P$_{2}$Br$_{4}$ (space group P-1)
functional: r²SCAN+D4
calculated density: 3.34 g/cm3
energy above the convex hull of competing phases: 18 meV atom⁻¹

Ce$_{3}$OsSi (cerium osmium silicide) (space group Fmmm)
functional: DFT (r2SCAN)
calculated density: 9.27 g/cm3
energy above the convex hull of competing phases: 50 meV atom⁻¹
energy of cohesion: 5.36 eV atom⁻¹
DOS(E$_{F}$): 1.52 per eV per atom

Sr$_{2}$SnS$_{4}$ (strontium tin sulfide) (space group P2$_{1}$/m)
functional: DFT (r2SCAN)
calculated density: 3.67 g/cm3
energy of cohesion: 4.26 eV atom⁻¹
experiment: Sr2SnS4 (orthorhombic): density = 3.76 g/cm³ (X-ray density)

Fe-Be compound FeBe (space group P4/mmm)
functional: DFT (r2SCAN)
calculated density: 5.62 g/cm3
energy above the convex hull of competing phases: 78 meV atom⁻¹
energy of cohesion: 4.33 eV atom⁻¹
DOS(E$_{F}$): 0.40 per eV per atom

L12 Pt$_{3}$In (space group Pm-3m)
functional: DFT (r2SCAN)
calculated density: 17.97 g/cm3
energy above the convex hull of competing phases: -38 meV atom⁻¹
energy of cohesion: 5.29 eV atom⁻¹
DOS(E$_{F}$): 0.78 per eV per atom
experiment: density = 18.33 g/cm³ (yixunite, given as specific gravity)

wollastonite (CaSiO3) (space group P-1)
functional: DFT (r2SCAN)
calculated density: 2.91 g/cm3
energy above the convex hull of competing phases: -28 meV atom⁻¹
energy of cohesion: 6.33 eV atom⁻¹
experiment: density = 2.9 g/cm³ (wollastonite (β))

LuY(PO4)2 (space group I-4m2)
functional: DFT (r2SCAN)
calculated density: 5.36 g/cm3
energy of cohesion: 6.44 eV atom⁻¹

Mg$_{3}$BN$_{3}$ (space group P4/mmm)
functional: DFT (r2SCAN)
calculated density: 2.77 g/cm3
energy above the convex hull of competing phases: 68 meV atom⁻¹
experiment: Mg3BN3 (hexagonal, Mg3BN3(I), low-pressure phase, P63/mmc): density = 2.39 g/cm³

SrPd2P2 (space group P4/mmm)
functional: DFT (r2SCAN)
calculated density: 6.72 g/cm3
energy of cohesion: 4.24 eV atom⁻¹
DOS(E$_{F}$): 0.331 per eV per atom

MnFeB2 (space group Amm2)
functional: DFT (r2SCAN)
calculated density: 6.62 g/cm3
energy above the convex hull of competing phases: -13 meV atom⁻¹
energy of cohesion: 5.46 eV atom⁻¹
DOS(E$_{F}$): 0.35 per eV per atom

ZrMnSi (space group Pnma)
functional: DFT (r2SCAN)
calculated density: 5.94 g/cm3
energy above the convex hull of competing phases: -78 meV atom⁻¹
energy of cohesion: 5.30 eV atom⁻¹
DOS(E$_{F}$): 0.24 per eV per atom

Sc$_{5}$SbTe$_{5}$ (space group C2/m)
functional: DFT (r2SCAN)
calculated density: 5.42 g/cm3
energy above the convex hull of competing phases: 28 meV atom⁻¹
energy of cohesion: 4.45 eV atom⁻¹
DOS(E$_{F}$): 0.42 per eV per atom

MAX-phase V$_{2}$GaN
functional: DFT (r2SCAN)
calculated density: 6.61 g/cm3
energy above the convex hull of competing phases: -4 meV atom⁻¹
energy of cohesion: 5.11 eV atom⁻¹
DOS(E$_{F}$): 0.68 per eV per atom

Sr(OH)$_{2}$ (space group Pnma)
functional: r²SCAN+rVV10
calculated density: 3.55 g/cm3
energy above the convex hull of competing phases: -55 meV atom⁻¹
energy of cohesion: 4.48 eV atom⁻¹

Zr$_{5}$NiSb$_{3}$ (zirconium nickel antimonide) (space group P6$_{3}$/mcm)
functional: DFT (r2SCAN)
calculated density: 7.86 g/cm3
energy above the convex hull of competing phases: -38 meV atom⁻¹
energy of cohesion: 5.32 eV atom⁻¹
DOS(E$_{F}$): 0.68 per eV per atom

VCo (space group I41/amd)
functional: DFT (r2SCAN)
calculated density: 7.77 g/cm3
energy above the convex hull of competing phases: 182 meV atom⁻¹
energy of cohesion: 4.67 eV atom⁻¹
DOS(E$_{F}$): 1.04 per eV per atom

H$_{5}$As$_{3}$O$_{10}$ (space group P-1)
functional: r²SCAN+rVV10
calculated density: 3.63 g/cm3
energy above the convex hull of competing phases: -21 meV atom⁻¹
energy of cohesion: 3.94 eV atom⁻¹

Hf2NbIn (space group P4/mmm)
functional: DFT (r2SCAN)
calculated density: 11.22 g/cm3
energy above the convex hull of competing phases: -5 meV atom⁻¹
energy of cohesion: 5.57 eV atom⁻¹
DOS(E$_{F}$): 0.83 per eV per atom

NaAgAs (space group Imm2)
functional: DFT (r2SCAN)
calculated density: 5.61 g/cm3
energy above the convex hull of competing phases: 43 meV atom⁻¹
energy of cohesion: 2.57 eV atom⁻¹
DOS(E$_{F}$): 0.18 per eV per atom

ZnVAs$_{2}$S$_{6}$ (space group C2)
functional: r²SCAN+rVV10
calculated density: 3.71 g/cm3
energy above the convex hull of competing phases: 156 meV atom⁻¹
energy of cohesion: 3.56 eV atom⁻¹

ZnInSbSe (space group R3m)
functional: r²SCAN+rVV10
calculated density: 5.48 g/cm3
energy above the convex hull of competing phases: 136 meV atom⁻¹
energy of cohesion: 2.84 eV atom⁻¹

LaRhGe$_{3}$ (lanthanum rhodium germanide) (space group I4mm)
functional: DFT (r2SCAN)
calculated density: 7.69 g/cm3
energy above the convex hull of competing phases: -54 meV atom⁻¹
energy of cohesion: 5.00 eV atom⁻¹
DOS(E$_{F}$): 0.31 per eV per atom

LaBi$_{5}$O$_{9}$ (lanthanum bismuth oxide) (space group Cm)
functional: r²SCAN+rVV10
calculated density: 8.89 g/cm3
energy above the convex hull of competing phases: 73 meV atom⁻¹
energy of cohesion: 4.54 eV atom⁻¹

ErFeF$_{6}$ (erbium iron fluoride) (space group Fm-3m)
functional: DFT (r2SCAN)
calculated density: 4.14 g/cm3
energy above the convex hull of competing phases: 61 meV atom⁻¹

CaGeTe$_{2}$ (space group Pm)
functional: r²SCAN+rVV10
calculated density: 5.01 g/cm3
energy above the convex hull of competing phases: 47 meV atom⁻¹
energy of cohesion: 3.77 eV atom⁻¹

MgSc$_{2}$Se$_{4}$ spinel
functional: DFT (r2SCAN)
calculated density: 4.09 g/cm3
energy above the convex hull of competing phases: -6 meV atom⁻¹
energy of cohesion: 4.67 eV atom⁻¹

MoNiP (molybdenum nickel phosphide) (space group P-62m)
functional: DFT (r2SCAN)
calculated density: 8.47 g/cm3
energy above the convex hull of competing phases: -43 meV atom⁻¹
energy of cohesion: 5.14 eV atom⁻¹
DOS(E$_{F}$): 0.79 per eV per atom
experiment: density = 8.26 g/cm³ (ordered Fe2P (C22) type, measured density)

Ni-Ir compound Ni$_{3}$Ir$_{2}$ (space group R-3m)
functional: DFT (r2SCAN)
calculated density: 14.98 g/cm3
energy above the convex hull of competing phases: 58 meV atom⁻¹
energy of cohesion: 5.60 eV atom⁻¹
DOS(E$_{F}$): 1.04 per eV per atom

K$_{2}$Cu(CO$_{3}$)$_{2}$ (space group Fdd2)
functional: r²SCAN+rVV10
calculated density: 2.92 g/cm3
energy above the convex hull of competing phases: -21 meV atom⁻¹
energy of cohesion: 5.14 eV atom⁻¹
experiment: density = 2.79 g/cm³ (single crystal)

orthorhombic Sr$_{2}$Si (space group Pnma)
functional: DFT (r2SCAN)
calculated density: 3.37 g/cm3
energy above the convex hull of competing phases: -35 meV atom⁻¹
energy of cohesion: 3.22 eV atom⁻¹

AgMg$_{2}$GaTe$_{4}$ (silver magnesium gallium telluride) (space group I-4)
functional: r²SCAN+rVV10
calculated density: 4.81 g/cm3
energy above the convex hull of competing phases: 23 meV atom⁻¹
energy of cohesion: 3.12 eV atom⁻¹

Bi2Te3-type In$_{2}$Te$_{3}$ (space group R-3m)
functional: r²SCAN+rVV10
calculated density: 6.57 g/cm3
energy above the convex hull of competing phases: 50 meV atom⁻¹
energy of cohesion: 2.93 eV atom⁻¹
DOS(E$_{F}$): 0.22 per eV per atom
experiment: In2Te3 (F-43m): density = 5.75 g/cm³, cohesive energy = 2.72 eV per atom (heats of formation)